Simulation summary

At the PBE level, a (11-20) slab of wurtzite cadmium sulfide (slab thickness = 8.4 Å) shows a surface energy of 0.31 J/m².
At the PET-OMat-S (machine-learned potential) level, a (10-10) slab of TiTaN2 [P-3m1] (slab thickness = 10.2 Å) shows a surface energy of 1.57 J/m².